First-principles data

- MnRh₅Ni₂ [I4/mmm]: PBEsol heat of formation -0.03 eV atom⁻¹
- PtCu5 [P4/mmm]: BEEF-vdW heat of formation -0.05 eV atom⁻¹
- Be₂ZnS₂Se [Cmc2₁]: MACE-MPA-0 (machine-learned potential) heat of formation -0.89 eV atom⁻¹
- SnPtS₃Se [Pm]: RPA@r2SCAN heat of formation -0.53 eV atom⁻¹
- U₂RhC₂ [I4/mmm]: PBEsol heat of formation -0.26 eV atom⁻¹
- lithium iodide [P6₃/mmc]: RPA@r2SCAN (remark: doubtful: it includes the strain energy of another functional's geometry) heat of formation -1.54 eV atom⁻¹; vs experiment: LiI (Fm-3m): formation enthalpy -270.41 kJ/mol (298.15 K)
- Ag₆Cu [R3̄]: PBEsol heat of formation 0.05 eV atom⁻¹
- Ba₃Mn₂O₃S₄ [P6₃]: r2SCAN+rVV10 (remark: doubtful: it includes the strain energy of another functional's geometry) heat of formation -2.12 eV atom⁻¹